Simulation summary

Sn$_2$CaO$_4$ (Imma) by DFT (r2SCAN) => bulk modulus 77 GPa
MgAc$_2$O$_4$ (I4/mmm) by DFT (r2SCAN) => bulk modulus 141 GPa
Co5Cu3Al7Si (R3m) by DFT (r2SCAN) => bulk modulus 161 GPa
Co$_3$GeAs$_2$ (P$\bar{6}$2m) by DFT (r2SCAN) => bulk modulus 147 GPa